DFT results

Calculations on HgB2TiO6 (space group No. 148) with DFT (PBEsol) yield a V/N of 10 Å³ per atom.